Computed values

At the PET-OMat-S (machine-learned potential) level, MnFe2Pb3 (space group Cmmm) shows a K0 of 48 GPa.
At the MACE-MPA-0 (machine-learned potential) level, Cd2ZnTe3 (space group P3m1) shows a K0 of 37 GPa.